Simulation summary

When PbO (P6_3mc, #186) is calculated with vdW-DF-cx, the hole effective mass m_h* harmonically averaged over directions is 1.305 m_0.